{"compound": "glassy Sc2O3", "system": "one Ar atom, at one cell's bottleneck, centred 2.05 Å from the nearest atom of the undisturbed glass, closest contact Ar to O 2.46 Å, at the transition state", "method": "r²SCAN+rVV10", "remark": "a learned potential made the glass; bonds of the glass change; the gas only turns or shifts at the saddle; a lower path may be missing", "Ar Bader charge [e]": -0.04, "largest shift in position of a host atom [angstrom]": 1.01, "strain energy E_strain of the host glass [eV]": 2.60}
{"compound": "HCOOH* → COOH* + H* on Ir(100)", "method": "optB88-vdW//rev-vdW-DF2", "remark": "the same calculation in rev-vdW-DF2 missed its lab check", "E_TS − E_IS, with the adsorbed reactant as initial state [eV]": 0.44, "apparent activation barrier, referenced to the gas-phase reactant [eV]": -0.43}
{"compound": "a-GaZnO (Ga:Zn = 1:2)", "system": "Ga atom (bonded to 4 O; 3.53 Å from the defect) at interstitial H (charge -1; as H on metal; nearest metals Zn at 1.6 Å, Zn at 1.7 Å, Ga at 2.7 Å, Zn at 3.0 Å and Ga at 3.5 Å)", "method": "DFT (r2SCAN)", "remark": "not checked against measurements; a learned potential made the glass; usually not the lowest form at this charge; includes a lasting rearrangement of the glass; without the cell's charged background, about 0.2 eV higher per unit of positive charge; with the core hole its sign may differ", "initial-state Ga 1s binding energy relative to the average for gallium in the defect-free film [eV]": 0.23, "Ga 1s binding energy shift in the initial-state approximation, relative to the same atom without the defect [eV]": -0.07}
{"compound": "self-supporting (101)-cut sheet of tetragonal anatase (I41/amd) TiO2 made up of 6 layers of cations", "system": "2×1 cell, bare, doped with 1 Al for Ti and 1 F for O per 39 Å² cell, dopants in the middle layers", "method": "r²SCAN+rVV10", "remark": "not checked against measurements", "solution energy (taking up corundum and HF and giving off rutile TiO2 and H2O) [eV per Al]": -0.392, "unsigned change in vacuum-level step relative to the undoped film [eV]": 0.10}